When an ordered monolayer of the phosphonic acid C11H25O4P (R-PO(OH)2 → RPO3H* + ½ H2, R = 11-hydroxyundecyl) on bare Co(0001) (3.81 molecules per nm², 1 per cell) is calculated with optB88-vdW on rev-vdW-DF2 geometries (remark: not checked against measurements; uncertain by about 0.2 μB), the adsorption-induced change in the spin magnetic moment of the ferromagnetic slab is 0.1 μB per molecule.